Simulation summary

## unmodified ZrO2(-111) in the monoclinic phase, ordered monolayer of the sulfonic acid C6H6O3S (R-SO3H → RSO3* + H*, R = phenyl, H* on a surface anion), 4.51 × 10¹⁴ molecules/cm², 2 per cell
rev-vdW-DF2 results
remark: this kind of calculation missed its lab check; such tilts were far too large
average angle between the molecular tails and the surface normal: 21.5 degrees